Calculated properties

Co1 Ni3 Ti4 (P-1, no. 2), P-1 order with 38% unlike pairs
functional: HSE06
density of states within about 0.4 eV of the Fermi energy: 0.496 states/eV per atom

Al1 Co8 Nb2 Ta1 (R3m, no. 160), no spin
functional: LDA
density of states within about 0.4 eV of the Fermi energy: 1.327 states/eV per atom
E − E(FM start): 0.00 meV per Co atom

C2H3HgClN (P21/m, no. 11)
functional: PBEsol+D3
density of states within about 0.4 eV of the Fermi energy: 0.086 states/eV per atom

PbNb6Se16 (Amm2)
functional: TASK
density of states within about 0.4 eV of the Fermi energy: 0.337 states/eV per atom

elemental gallium (R-3m, no. 166), -2.25% biaxial strain in the (0001) plane
functional: HSE06
density of states within about 0.4 eV of the Fermi energy: 0.138 states/eV per atom

MnFe3B4 (Pmm2)
functional: MS-B86bl
density of states within about 0.4 eV of the Fermi energy: 0.469 states/eV per atom
spin polarization near the Fermi level: -29.33 %
largest local spin magnetic moment μ_spin: 2.409 Bohr magnetons

C20H20F6O4PS12 (P-1), at 1 GPa
functional: HSE06+D3(BJ)
density of states within about 0.4 eV of the Fermi energy: 0.057 states/eV per atom

BaFePtP2 (F222), -3% uniaxial strain along [110]
functional: HSE12
density of states within about 0.4 eV of the Fermi energy: 0.328 states/eV per atom
largest local spin magnetic moment μ_spin: 3.180 Bohr magnetons

MgSiB4 (Immm)
functional: TM
density of states within about 0.4 eV of the Fermi energy: 0.154 states/eV per atom

Nb11Ru (Immm)
functional: PBEsol
density of states within about 0.4 eV of the Fermi energy: 1.091 states/eV per atom

Si1 Y3 (Pm-3m, no. 221)
functional: r2SCAN
density of states within about 0.4 eV of the Fermi energy: 1.145 states/eV per atom

Ag2 Ni1 Pd9 (P4/mmm, no. 123), -3% biaxial strain in the (001) plane
functional: r2SCAN
density of states within about 0.4 eV of the Fermi energy: 1.047 states/eV per atom
spin polarization near the Fermi level: -30.19 %

S1 Te1 W1 (F-43m, no. 216)
functional: AM05
density of states within about 0.4 eV of the Fermi energy: 0.632 states/eV per atom

YWO4 (I41/a), at 6 GPa
functional: PBEsol
density of states within about 0.4 eV of the Fermi energy: 0.634 states/eV per atom

C1 Co2 Sc1 (P6222, no. 180), at 5 GPa
functional: r2SCAN
density of states within about 0.4 eV of the Fermi energy: 0.798 states/eV per atom

CrPd8 (I4/mmm), spins alternating (001) planes
functional: PBEsol
density of states within about 0.4 eV of the Fermi energy: 1.337 states/eV per atom
largest local spin magnetic moment μ_spin: 2.557 Bohr magnetons

UAs2 (Pnma), +3.6% biaxial strain in the (100) plane
functional: r2SCAN
density of states within about 0.4 eV of the Fermi energy: 0.742 states/eV per atom
spin polarization near the Fermi level: 82.32 %
largest local spin magnetic moment μ_spin: 2.065 Bohr magnetons
expt.: unstrained UAs2 (P4/nmm): ordered moment 1.6 μB (for U, 4.2 K)

Hf2CN (I41/amd)
functional: HSE06
density of states within about 0.4 eV of the Fermi energy: 0.169 states/eV per atom

bcc elemental iron (Im-3m, no. 229), spins parallel
functional: r2SCAN
density of states within about 0.4 eV of the Fermi energy: 0.767 states/eV per atom
spin polarization near the Fermi level: -65.59 %
largest local spin magnetic moment μ_spin: 2.704 Bohr magnetons
expt.: Fe (bcc, Im-3m): ordered moment 2.2 μB (for Fe, 0 K, neutron diffraction)

Ga3 Ta5 (I4/mcm, no. 140)
functional: GAM
density of states within about 0.4 eV of the Fermi energy: 0.593 states/eV per atom

VCoGe (Pnma)
functional: vdW-DF3-opt1
density of states within about 0.4 eV of the Fermi energy: 0.907 states/eV per atom

Ba3 Fe1 Nb2 O9 (P-3m1, no. 164)
functional: r2SCAN
remark: doubtful
density of states within about 0.4 eV of the Fermi energy: 0.131 states/eV per atom

Cr2 Mo1 N4 V1 (P3m1, no. 156), P3m1 order with 4% unlike pairs
functional: HLE17
density of states within about 0.4 eV of the Fermi energy: 0.610 states/eV per atom

TiAlB4 (P6/mmm)
functional: LDA
density of states within about 0.4 eV of the Fermi energy: 0.207 states/eV per atom